First-principles data

According to PBEsol, the (10-10) face of SnZnRh4Sc2 (space group R-3m, #166) (5.1 Å slab) has a surface energy per unit area of 1.99 J m⁻².

According to PET-OMAD-S (machine-learned potential), the (1 0 0) face of Sn2AuPtSr (space group P4/nmm, #129) (7.0 Å slab) (remark: doubtful: the cell's symmetry or starting geometry may have kept it from a lower structure) has a surface energy per unit area of 0.76 J m⁻².

According to mBEEF, the (11-20) face of InSc2Se (space group R-3m, #166) (7.3 Å slab) (remark: doubtful: it includes the strain energy of another functional's geometry) has a surface energy per unit area of 0.96 J m⁻².

At the HISS level, the (1 0 0) face of Au2RbAsS4 (space group I222, #23) (9.3 Å slab) (remark: doubtful: it includes the strain energy of another functional's geometry) shows a surface energy per unit area of 0.26 J m⁻².

At the LDA level, the (11-20) face of Mg5CaP4 (space group P-3m1, #164) (8.4 Å slab) (remark: doubtful: it includes the strain energy of another functional's geometry) shows a surface energy per unit area of 1.02 J m⁻².

According to optPBE-vdW, the (1 1 0) face of GaNi2Ti (space group P4/mmm, #123) (8.5 Å slab) (remark: doubtful: it includes the strain energy of another functional's geometry) has a surface energy per unit area of 1.24 J m⁻².

At the r2SCAN level, the (1 0 0) face of Sn5Mg2 (space group P4/mbm, #127) (5.2 Å slab) (remark: doubtful: it includes the strain energy of another functional's geometry) shows a surface energy per unit area of 0.45 J m⁻².

According to PET-MAD-S 1.6 (machine-learned potential), the (100) surface of Ba2MgB2S6 (space group C2/m) (9.9 Å film) has a surface energy per unit area of 0.47 J m⁻².

According to HSE06, the (11-20) face of InNi2CoSb (space group P-6m2, #187) (4.1 Å slab) (remark: doubtful: it includes the strain energy of another functional's geometry) has a surface energy per unit area of 1.25 J m⁻².

At the r2SCAN+D3(BJ)-ATM level, the (10-10) face of GaScMg (space group P-62m, #189) (12.0 Å slab) shows a surface energy per unit area of 1.63 J m⁻².

At the HSE06 level, the (0001) face of Cu3Mg3Ca (space group P6_3/m, #176) (4.2 Å slab) (remark: doubtful: it includes the strain energy of another functional's geometry) shows a surface energy per unit area of 0.85 J m⁻².

At the r2SCAN level, the (1 1 0) face of InAu5Ca4 (space group P4/mmm, #123) (5.0 Å slab) shows a surface energy per unit area of 0.60 J m⁻².

At the MACE-MPA-0 (machine-learned potential) level, the (1 0 0) face of Al2GaAs3 (space group Cmc2_1, #36) (12.0 Å slab) shows a surface energy per unit area of 0.61 J m⁻².

At the r2SCAN level, the (1 0 0) face of NiRb2Br5 (space group I4mm, #107) (18.6 Å slab) shows a surface energy per unit area of 0.14 J m⁻².

At the BLYP level, the (1 0 0) face of Zn4O3S (space group I-42m, #121) (11.9 Å slab) (remark: doubtful: it includes the strain energy of another functional's geometry) shows a surface energy per unit area of 1.55 J m⁻².

According to TM, the (100) surface of Li2TlAsS4 (space group I-42m) (13.2 Å film) (remark: doubtful: it includes the strain energy of another functional's geometry) has a surface energy per unit area of 0.33 J m⁻².